Ba3 Ir1 O6 Sr1(112̄0) surface (R3̄c), top layer 2 Ba, then 2 O
functional: r2SCAN
μ_loc (topmost Ir atoms): 0.45 Bohr magnetons